When Sr2AsI (R-3m, #166) ([1-100] axis strained uniaxially by -1.5%) is calculated with CHGNet 0.3.0+D3(BJ) (machine-learned potential), the energy difference ΔE with respect to the unstrained lattice is 0.414 meV atom⁻¹ and the uniaxial stress (tension positive) is -0.274 GPa. When Zr4RuCu (Cmmm) (-0.5% biaxial strain in the (100) plane) is calculated with PET-OMAD-S (machine-learned potential), the energy difference ΔE with respect to the unstrained lattice is 0.475 meV atom⁻¹ and the mean biaxial stress (tension positive) is -0.850 GPa. When cubic spinel germanium(IV) nitride ([111] axis strained uniaxially by +3%) is calculated with PBEsol+D3(BJ), the energy difference ΔE with respect to the unstrained lattice is 13.68 meV atom⁻¹ and the uniaxial stress (tension positive) is 15.05 GPa. We ran PET-MAD-S 1.6+D3(BJ) (machine-learned potential) on Ga2ZnGeN4 (I-42m, #121) (biaxial ε∥ = +4.5%, (001) plane) and found that its energy difference ΔE with respect to the unstrained lattice is 31.95 meV atom⁻¹ and its mean biaxial stress (tension positive) is 9.774 GPa. When CaC2-type strontium dicarbide (biaxial ε∥ = -1.5%, (001) plane) is calculated with r2SCAN meta-GGA, the energy difference ΔE with respect to the unstrained lattice is 3.501 meV atom⁻¹ and the mean biaxial stress (tension positive) is -1.948 GPa. We ran DFT (PBEsol) on Cd3Mg3Se2Te4 (P3m1, #156) (biaxial ε∥ = -0.5%, (0001) plane) and found that its energy difference ΔE with respect to the unstrained lattice is 0.340 meV atom⁻¹ and its mean biaxial stress (tension positive) is -0.349 GPa. When ceria (CeO2) (Fm-3m) (+1.5% uniaxial strain along [001], other dimensions held) is calculated with PET-OMat-S+D3(BJ) (machine-learned potential), the energy difference ΔE with respect to the unstrained lattice is 3.176 meV atom⁻¹ and the uniaxial stress (tension positive) is 5.032 GPa. We ran PET-OMat-S (machine-learned potential) on monoclinic hafnia (P2_1/c, #14) (biaxial ε∥ = +2%, (010) plane) and found that its energy difference ΔE with respect to the unstrained lattice is 8.827 meV atom⁻¹ and its mean biaxial stress (tension positive) is 6.146 GPa. We ran SCAN on calcium peroxide (Immm, #71) (biaxial ε∥ = -2.25%, (100) plane) and found that its energy difference ΔE with respect to the unstrained lattice is 8.609 meV atom⁻¹ and its mean biaxial stress (tension positive) is -4.531 GPa. We ran DFT-LDA on V2ScYO8 (I-4, #82) (biaxial ε∥ = -0.75%, (001) plane) and found that its energy difference ΔE with respect to the unstrained lattice is 1.262 meV atom⁻¹ and its mean biaxial stress (tension positive) is -2.580 GPa. We ran PET-OMAD-S+D3(BJ) (machine-learned potential) on ScSbSe3 (P2_1/m, #11) ([100] axis strained uniaxially by +2%) and found that its energy difference ΔE with respect to the unstrained lattice is 1.838 meV atom⁻¹ and its uniaxial stress (tension positive) is 1.232 GPa. We ran r2SCAN meta-GGA on In6As5N (P31m, #157) (biaxial ε∥ = -1%, (10-10) plane) and found that its energy difference ΔE with respect to the unstrained lattice is 1.846 meV atom⁻¹ and its mean biaxial stress (tension positive) is -1.185 GPa. When ordered Hf0.5Zr0.5O2 (Pmn2_1, #31) ([100] axis strained uniaxially by -1.5%) is calculated with r2SCAN meta-GGA, the energy difference ΔE with respect to the unstrained lattice is 1.991 meV atom⁻¹ and the uniaxial stress (tension positive) is -4.281 GPa. We ran vdW-DF3-opt1 on AgK2Sb (Cmcm, #63) (-2.25% [100] uniaxial strain, lateral dimensions fixed) and found that its energy difference ΔE with respect to the unstrained lattice is 2.518 meV atom⁻¹ and its uniaxial stress (tension positive) is -1.038 GPa. When ordered Ge0.3Si0.7 (R3m, #160) (biaxial ε∥ = -0.75%, (0001) plane) is calculated with DFT-LDA, the energy difference ΔE with respect to the unstrained lattice is 1.502 meV atom⁻¹ and the mean biaxial stress (tension positive) is -1.579 GPa. When Li5PS (P4/mmm, #123) ([001] axis strained uniaxially by -0.8%) is calculated with vdW-DF-cx, the energy difference ΔE with respect to the unstrained lattice is 0.200 meV atom⁻¹ and the uniaxial stress (tension positive) is -0.469 GPa.